Q: What does DD-PBE0 on HSE06 geometries give for a platinum-on-gallium substitution in GaN (charge +2, spin 1/2, about Cs symmetry, nucleus: Ga with 4 N at 1.93 to 2.02 Å, 3.27 Å from the atom with the most spin, mean of 2 alike)?
A: The CQ(⁶⁹Ga) is 24.3 MHz and the net unpaired spin inside the atomic Voronoi polyhedron is 0.004 electrons.